{"formula": "bromellite (beryllium oxide)", "case": "pair made of an interstitial hydrogen atom and fluorine incorporated on the oxygen sublattice, charge 0, atom: Be with 1 F at 1.56 Å and 3 O at 1.62 Å, 1.6 Å from the defect", "xc": "r2SCAN", "ground-state Bader charge of Be [e]": 1.73, "Δq_Bader(Be) relative to the pristine bulk [e]": 0.01}
{"formula": "zinc telluride", "sg": "F-43m", "case": "Zn-site Be at the (111) ISF, q = 0", "xc": "r2SCAN", "Bader charge on Be at the site closest to the fault plane [e]": 1.56, "nearest-neighbor distance of Be on the site nearest the fault plane [angstrom]": 2.498, "beryllium Bader net charge away from the fault (bulk-like site) [e]": 1.56, "nearest-neighbor distance of Be far from the fault [angstrom]": 2.497, "ΔV_rel at a site remote from the fault plane [Å^3]": -12.8}